compound, case, method, remark, "log10 of the equilibrium fractional coverage of the molecular (non-dissociated) precursor state at 250 °C, ignoring its reactions"
"TiN (100), bare", "TiBr4 adsorbed, A = 1.16 nm², P = 10 Pa", transition-state theory on r2SCAN+rVV10, not checked against measurements, 0.0